Simulation summary

crystal, symmetry, case, method, remark, surface energy γ [J/m2]
Ga3SiCN3, P3m1, (10-10) surface, r2SCAN, may be polar, 2.11
(100)-oriented PbS surface, Pnma, -, r2SCAN+rVV10, -, 0.27